Computed values

crystal & symmetry & system & theory & remark & result \\
\hline
intermetallic CaPtLi$_{2}$ & P4/mmm, No. 123 & - & r2SCAN meta-GGA & - & volume 19 Å³/atom \\
strontium nickel silicide SrNi$_{2}$Si & R-3m, No. 166 & - & DFT-LDA & - & formation energy -0.5 eV/atom \\
ZrSn$_{2}$S$_{5}$Se & P3m1, No. 156 & - & MACE-MPA-0+D3(BJ) (machine-learned potential) & - & elastic constant C44 12.47 GPa; Poisson's ratio (Hill average) 0.200 \\
ordered K$_{2}$NaP$_{0.5}$Sb$_{0.5}$ & P-6m2, No. 187 & - & DFT (PBEsol) & - & formation energy -0.3 eV/atom \\
SrCO$_{3}$ & R3m, No. 160 & - & HSE06 hybrid DFT & - & lowest optical phonon at the zone centre (negative if imaginary) 86.42 cm⁻¹ \\
Ta4Ti3 & P6/mmm & - & SevenNet-l3i5 (machine-learned potential) & without LO-TO splitting & highest zone-center phonon frequency 273 cm-1 \\
ordered Hg$_{0.8}$Zn$_{0.2}$S & I-4m2, No. 119 & - & Stillinger-Weber (force field) & without LO-TO splitting & highest zone-center phonon frequency 430 cm-1 \\
B$_{3}$NP$_{2}$ & Imm2, No. 44 & +3.6% [001] uniaxial strain, lateral dimensions fixed & DFT-LDA & - & computed band gap 0.8 eV \\
ordered Ga$_{0.5}$Al$_{1.5}$PBi & R3m, No. 160 & -0.75% equibiaxial strain in (0001) & HSE03 & - & energy relative to the unstrained cell 1.217 meV/atom; mean in-plane stress, positive in tension -0.975 GPa \\
vanadium titanium carbide V$_{4}$TiC$_{4}$ & I4/m, No. 87 & - & PET-OMAD-S (machine-learned potential) & - & formation energy -0.7 eV/atom \\
CaZnAsN & P4/nmm, No. 129 & - & BEEF-vdW & - & formation energy -0.4 eV/atom \\
Ti6PtAs2 & P-62m & - & DFT (PBEsol) & - & lowest optical phonon at the zone centre (negative if imaginary) 111.9 cm⁻¹; resistivity from phonons at 300 K (in the basal plane) 97.83 μΩ cm; resistivity from phonons at 300 K (along c) 25.57 μΩ cm; electron-phonon coupling constant λ 0.434; electrons' mean free path at 300 K 3.110 nm \\
L12 TiPd$_{3}$ & - & - & CHGNet 0.3.0 (machine-learned potential) & - & lowest optical phonon at the zone centre (negative if imaginary) 75.77 cm⁻¹ \\
rhombohedral Ba$_{2}$BiSbO$_{6}$ & - & - & HSE06 hybrid DFT & - & computed smallest direct gap 3.977 eV \\
intermetallic Zr$_{6}$WPt & I4/mmm, No. 139 & same cell size and shape as Nb$_{6}$WPt & DFT (PBEsol) & - & lowest optical phonon at the zone centre (negative if imaginary) 104.1 cm⁻¹ \\
tantalum niobium tungsten carbide TaNbW$_{2}$C$_{3}$ & R3m, No. 160 & - & r2SCAN+SOC & - & volume 12 Å³/atom \\